First-principles data

CaRh3GaSn (P-6m2) by DFT (r2SCAN) -> reflectance (λ = 450 nm) 52 %, reflectance (λ = 550 nm) 65 %, reflectance (λ = 633 nm) 65 %, reflectance (λ = 650 nm) 64 %
intermetallic W5Ir6Pt (Immm) by DFT (r2SCAN) -> reflectance (λ = 450 nm) 59 %, reflectance (λ = 550 nm) 62 %, reflectance (λ = 633 nm) 64 %, reflectance (λ = 650 nm) 64 %
Ni4Al3Ge (nickel aluminum germanide) (R3) by DFT (r2SCAN) -> reflectance (λ = 450 nm) 51 %, reflectance (λ = 550 nm) 50 %, reflectance (λ = 633 nm) 54 %, reflectance (λ = 650 nm) 52 %
intermetallic Mg3Ag2Al (Fd-3m) by DFT (r2SCAN) -> reflectance (λ = 450 nm) 74 %, reflectance (λ = 550 nm) 78 %, reflectance (λ = 633 nm) 79 %, reflectance (λ = 650 nm) 79 %